## N2PSbTi4 (No. 187)
PBEsol results
density of states within about 0.4 eV of the Fermi level: 0.552 states/eV per atom

## Ru3Sc4Si (No. 123), O_{i}^{×}, supercell of 32 atoms
LDA results
density of states within about 0.4 eV of the Fermi level: 0.519 states/eV per atom

## Cu3Ti5 (No. 123), Nb_{Ti} (site 2 of 3), 1-in-20 replacement
LDA results
density of states within about 0.4 eV of the Fermi level: 1.006 states/eV per atom

## Cu2GaMn (No. 123)
r2SCAN results
density of states within about 0.4 eV of the Fermi level: 0.364 states/eV per atom
largest spin moment on one atom: 3.635 μB